DFT results

At the r2SCAN level, F₆NaSb (R-3, #148) shows a hole self-trapping energy of 1.72 eV, an energy of the self-trapped hole level above the valence band maximum of 4.05 eV and an activation energy for hole hopping of 0.29 eV.